Y3AlN (space group #221), (111) plane strained biaxially by +0.8%; r2SCAN meta-GGA; electronic DOS in a window of about ±0.2 eV centered on the Fermi energy 0.404 states/eV per atom; polarization-averaged intraband plasma energy 3.192 eV; ab-plane unscreened plasma frequency 3.193 eV; intraband plasma frequency ωp (E ∥ c) 3.191 eV; product of resistivity and electron mean free path, averaged over directions 22.40 10⁻¹⁶ Ω m²; basal-plane ρλ 22.33 10⁻¹⁶ Ω m²
Sc2TiAuC (space group #123), at 4 gigapascals; DFT (PBEsol); electronic DOS in a window of about ±0.2 eV centered on the Fermi energy 0.843 states/eV per atom
Ti2MoVN4 (space group P3m1), on the lattice of Cr2MoVN4; HSE06 hybrid DFT; electronic DOS in a window of about ±0.2 eV centered on the Fermi energy 0.432 states/eV per atom
Pt2Cu (space group #15), keeping the Al2Cu lattice; rev-vdW-DF2; electronic DOS in a window of about ±0.2 eV centered on the Fermi energy 1.246 states/eV per atom
Y2CoPtB (space group #123), biaxially strained by +3% in the (110) plane, cell otherwise fixed; HSE06 hybrid DFT; electronic DOS in a window of about ±0.2 eV centered on the Fermi energy 0.455 states/eV per atom; strain energy 27.19 meV atom⁻¹; average in-plane stress (tensile positive) 7.417 GPa
TiPt2Ga (space group #194); DFT (PBEsol); electronic DOS in a window of about ±0.2 eV centered on the Fermi energy 0.515 states/eV per atom; isotropic shear modulus μ (Hill approximation) 58.72 GPa; VRH-averaged elastic modulus E 160.6 GPa; second-order elastic constant C11 314.6 GPa; second-order elastic constant C12 164.6 GPa; second-order elastic constant C13 131.5 GPa
La3AuCu2 (space group P4/mmm), on the lattice of La3AuZn2; DFT-LDA (remark: doubtful); electronic DOS in a window of about ±0.2 eV centered on the Fermi energy 0.955 states/eV per atom
Mg5Y3 (space group #139); HSE06 hybrid DFT; electronic DOS in a window of about ±0.2 eV centered on the Fermi energy 0.518 states/eV per atom
ScMo2B6 (space group #191); HSE06 hybrid DFT; electronic DOS in a window of about ±0.2 eV centered on the Fermi energy 0.358 states/eV per atom
IrRu2 (space group #139), keeping the IrPt2 lattice; optB88-vdW; electronic DOS in a window of about ±0.2 eV centered on the Fermi energy 1.159 states/eV per atom; Fermi velocity averaged over the Fermi surface 4.942 10⁵ m/s
Sn2WS5Se (space group P3m1); optB88-vdW; electronic DOS in a window of about ±0.2 eV centered on the Fermi energy 0.233 states/eV per atom
V2S3 (space group R-3c), at 6 GPa; DFT (PBEsol); electronic DOS in a window of about ±0.2 eV centered on the Fermi energy 0.408 states/eV per atom